DFT results

CH3CH2NHCH3(a) → CH3CHNHCH3(a) + H(a) on the Rh(111) facet
functional: optB88-vdW//rev-vdW-DF2
remark: not checked against measurements
ΔE of reaction with adsorbates at infinite separation: -0.13 eV

the reaction cyclo[CH2CH2CHCHCH]* → CpH* + H* on W(110)
functional: optB88-vdW//rev-vdW-DF2
remark: not checked against measurements
ΔE of reaction with adsorbates at infinite separation: -0.60 eV

Al(CH3)2BrCl(ads) → Al(CH3)BrCl(ads) + CH3(ads) on γ-TiAl(110) with Al termination
functional: RPBE//rev-vdW-DF2
remark: this method puts whole depositions too far uphill
ΔE of reaction with adsorbates at infinite separation: -0.09 eV

reaction Ru(chd)(CO)3* + O* → Ru(chd)(CO)2* + CO2* on Ru(10-11), chd: 1,3-cyclohexadiene
functional: rev-vdW-DF2
remark: this method puts whole depositions too far uphill
ΔE of reaction with adsorbates at infinite separation: 0.71 eV

decomposition of adsorbed AlH(N(CH3)2) to adsorbed Al(N(CH3)2) and an adsorbed hydrogen atom on the Al/Rh-terminated (110) surface of RhAl
functional: rev-vdW-DF2
remark: this method puts whole depositions too far uphill
ΔE of reaction with adsorbates at infinite separation: -0.10 eV

Si0.5Ge0.5(100) 2×1 with a single Cl bonded to each dimer atom, etch step (*Si)SiCl3 + Cl2(g) → *SiCl + SiCl4(g) (Cl2 breaking the last Si-Si back bond; once the site has reacted with 2 Cl2), surface area of 1.22 nm² per cell
functional: rev-vdW-DF2//r2SCAN+rVV10
remark: not checked against measurements; includes the strain of a crowded layer; one random arrangement of the alloy
energy change of reaction, separated reactants to products after desorption: -4.17 eV

Mo (110), bare, reaction [C5H14NSi]* + Mo(NMe2)4 → NMe2* + [C5H14NSi]Mo(NMe2)3* (Mo(NMe2)4 = tetrakis(dimethylamido)molybdenum) at a full inhibitor layer of (dimethylamino)trimethylsilane (bound by SiMe3(NMe2) → SiC5H14N* + ½ H2; 2.0 per nm²), A = 1.54 nm² per cell
functional: r2SCAN+rVV10
remark: not checked against measurements
reaction energy to the adsorbed products, relative to the separated reactants: 0.33 eV

dissociation of adsorbed CH3C(CH2)CH2 into adsorbed CH3C(CH)CH2 and H on the Al/Ir-terminated IrAl(110) surface
functional: optB88-vdW//rev-vdW-DF2
remark: not checked against measurements
ΔE of reaction with adsorbates at infinite separation: 0.12 eV

dissociation of adsorbed Ti(NH)Cl4 into adsorbed Ti(NH)Cl3 and Cl on the N/Ti-terminated TiN(100) surface
functional: r2SCAN+rVV10//rev-vdW-DF2
remark: this method puts whole depositions too far uphill
ΔE of reaction with adsorbates at infinite separation: -0.81 eV

bare Cu(111), reaction RuO4 → RuO3* + O* at a full inhibitor layer of HCOOH (bound by HCOOH → CHO2* + ½ H2; 6.7 per nm²), less one molecule per cell,, 1.48 nm² cell
functional: rev-vdW-DF2//r2SCAN+rVV10
remark: not checked against measurements; the inhibitors move aside, over an unknown barrier
reaction energy to the adsorbed products, relative to the separated reactants: -1.74 eV

dissociation of adsorbed O2 into 2 O adatoms on Ir(111) at an acetylacetonate coverage of 1.9 nm⁻², 1.61 nm² cell, acac: acetylacetonate
functional: rev-vdW-DF2
remark: not checked against measurements; an adsorbed state may be short-lived
ΔE of reaction with adsorbates at infinite separation: -2.10 eV

reaction cyclo[CCHCHCHCH]* → CHCHCHCHC* on Ru/Si-terminated CsCl-type RuSi(110)
functional: optB88-vdW//rev-vdW-DF2
remark: not checked against measurements; the surface itself rearranges
ΔE of reaction with adsorbates at infinite separation: 0.01 eV

reaction Cu(hfac)* + H* → Cu* + Hhfac* on Al-terminated θ-CuAl2(001), Hhfac: hexafluoroacetylacetone (enol), hfac: hexafluoroacetylacetonate
functional: optB88-vdW//rev-vdW-DF2
remark: this method puts whole depositions too far uphill; the surface itself rearranges
ΔE of reaction with adsorbates at infinite separation: 0.36 eV

reaction (Cp)* → CHCHCHCHCH* on Ni-terminated δ-Ni2Si(100) (axes b < a < c)
functional: optB88-vdW//rev-vdW-DF2
remark: not checked against measurements
ΔE of reaction with adsorbates at infinite separation: 0.87 eV

the reaction Sc(CH3NC(CH3)NCH2)(Me-amd)2* → Sc(Me-amd)2* + CH3NC(CH3)NCH2* on Al/Sc-terminated Al3Sc(111), Me-amd: N,N'-dimethylacetamidinate
functional: RPBE//rev-vdW-DF2
remark: this method puts whole depositions too far uphill
ΔE of reaction with adsorbates at infinite separation: -0.71 eV

the reaction Si2H6* → 2 SiH3* on Si-terminated CoSi2(111)
functional: rev-vdW-DF2
remark: not checked against measurements; an adsorbed state has a lower form, perhaps behind a barrier
ΔE of reaction with adsorbates at infinite separation: -1.53 eV